- Rh5Nb [Cmmm, orthorhombic], -1.2% (001) biaxial strain: PBEsol mean atomic volume 13.8 Å³ per atom
- PtHfSi [P-62m, hexagonal]: LDA ΔE_f -1.10 eV per atom
- ordered BaZn0.75Hg0.25As [P1, triclinic]: PBE0 mean atomic volume 29.2 Å³ per atom
- RhLiS2 [P-3m1, trigonal]: PBEsol (remark: doubtful) conduction-band effective mass 0.60 m₀
- SnSrK2Te4 [I-42m, tetragonal]: r2SCAN mean atomic volume 37.2 Å³ per atom
- InGaSb [P63/mmc]: HSE06 calculated band gap E_g 0.00 eV
- Ca4SOF4 [C2/m]: r2SCAN mean distance between the oxygen site and the 6 closest atoms 2.597 angstrom
- La2Pd2PBiO2 [P4mm, tetragonal], external pressure of 2.5 GPa: HSE06 mean atomic volume 19.0 Å³ per atom
- ordered In0.25Al0.75Sb0.5As0.5 [Cm, monoclinic]: SCAN+rVV10 (remark: doubtful: the gap is so narrow that the bands may be inverted) conduction-band effective mass 0.10 m₀
- NiCuAg8 [Cmmm, orthorhombic], -1.5% (001) biaxial strain: HSE06 calculated band gap E_g 0.00 eV
- AlRh3 [P63/mmc, hexagonal]: r2SCAN ΔE_f -0.50 eV per atom
- Rh2TiGe [I4/mmm, tetragonal]: WC DOS within ~0.4 eV of E_F 0.523 states/eV per atom
- Pd3Cu2In [P-6m2]: HSE06 DOS within ~0.2 eV of E_F 0.641 states/eV per atom
- ordered Mg0.5Hg0.25Zn0.25Te [Pmm2, orthorhombic], +0.8% (100) biaxial strain: r2SCAN longest Mg–X distance (X = first-shell neighbor) 2.810 angstrom, strain along the (100) plane normal -0.659 %
- ordered AgIn0.5Ga0.5Se2 [I-4, tetragonal]: r2SCAN ΔE_f -0.54 eV per atom
- PtWNb6 [I4/mmm, tetragonal]: LDA calculated band gap E_g 0.00 eV
- akimotoite (magnesium metasilicate) [R-3, rhombohedral]: PBEsol min. optical phonon freq. at Γ (imag. as negative) 282.5 cm⁻¹, average κ_L at room temperature 23.76 W/(m·K), κ_lat ⊥ c at room temperature 26.21 W/(m·K), c-axis κ_lat at room temperature 18.86 W/(m·K), isotopically pure lattice thermal conductivity κ_pure at room temperature, averaged over x, y and z 24.21 W/(m·K) [measured: MgSiO3 (enstatite, Pbca): thermal conductivity = 4.47 W/(m K) (293 K), thermal conductivity = 4.34 W/(m K) (293 K), thermal conductivity = 4.5 W/(m K) (298 K, average of literature measurements, mostly 20-35 C)]
- PbSnTe2 [P4/mmm, tetragonal]: PET-OMAD-S (machine-learned potential) G_Hill 21.03 GPa, Young's modulus E in the Hill approximation 54.22 GPa, highest Γ-point phonon frequency of the simulation cell 83.18 cm⁻¹, mixing energy relative to PbTe and SnTe in the Fm-3m structure 4.980 meV atom⁻¹, Hill-averaged Poisson ratio 0.289, isotropic aggregate V_P 3.082 km s⁻¹
- TiVO4 [Pnc2]: LDA DOS within ~0.4 eV of E_F 0.460 states/eV per atom, spin polarization P close to the Fermi level 80.44 %, maximum atom-resolved spin moment 0.914 Bohr magnetons
- ordered Ge0.25Si0.75C [P-4m2, tetragonal], uniaxial [001] strain of +1.5%: PBEsol min. optical phonon freq. at Γ (imag. as negative) 203.5 cm⁻¹, mean high-frequency relative permittivity 7.328, static refractive index n(0) averaged over directions 2.707
- Sc2GeSb2Te7 [P-3m1, trigonal], +2% (0001) biaxial strain, out-of-plane dimension fixed: HSE06 calculated band gap E_g 0.83 eV
- Rb2VMnF6 [Fm-3m]: HSE06 ΔE_f -3.04 eV per atom
- ZrTa5C3 [P3m1, trigonal]: PBEsol (remark: without LO-TO splitting) highest Γ-point phonon frequency 655 cm⁻¹
- CuAg3Cl4 [I-42m, tetragonal]: AM05 calculated band gap E_g 0.51 eV